Task: estimate the transition-state theory on r2SCAN+rVV10 result for the reaction Si-Si + CH3OH → Si-OCH3 + H-Si of one molecule with one Si-Si bond in a-SiC:H with 42 at.% H (modeled as Si40C44H60) (scissile homonuclear Si–Si bond of 2.39 Å, picked for low TS energy, attacked Si bound to 2 C and 2 Si, leaving Si bound to 1 H, 2 C and 1 Si at angles of 98°, 116° and 116° to the bond) (remark: not checked against measurements; the glass is a bond-switching model; no tunnelling or back reaction).
Answer: log10 of the frequency factor in s⁻¹ at 25 °C, zero-point term included 14.3, intrinsic rate constant at 400 °C with the molecule in place at the bond (log10 of the value in s⁻¹) 1.8, log10 of the reaction rate per bond in s⁻¹ at 400 °C, in equilibrium with the gas at 1 bar -9.0, log10 of the frequency factor in s⁻¹ at 400 °C, zero-point term included 13.2, intrinsic rate constant at 900 °C with the molecule in place at the bond (log10 of the value in s⁻¹) 6.3 and log10 of the reaction rate per bond in s⁻¹ at 900 °C, in equilibrium with the gas at 1 bar -3.5